First-principles data

rhombohedral Cs3PS3 (space group R3m, #160), +1.5% uniaxial strain along [1-100] by PBEsol -> εs 9.6
rhombohedral ZnMgLi2N2 (space group R3m, #160) by PBEsol -> εs 12.9
CsCl-type NH4Cl (space group P-43m, #215) by PBEsol -> εs 6.8 [expt.: NH4Cl (solid, Pm-3m): static permittivity = 6.9]
trigonal CaCsSbCl6 (space group P312, #149) by PBEsol -> εs 8.0
monoclinic Al2GaScInN5 (space group Cm, #8) by r2SCAN -> εs 10.3
tetragonal SnHfTe4 (space group I-4, #82) by r2SCAN (remark: doubtful) -> εs 12.8
TiO2-II (space group Pbcn, #60), +2.4% uniaxial strain along [010], other dimensions held by r2SCAN -> εs 72.8 [expt.: unstrained TiO2 (rutile, P42/mnm): static permittivity = 100 (298 K)]
RaMg2SeS2 (space group Immm) by PBEsol -> εs 14.8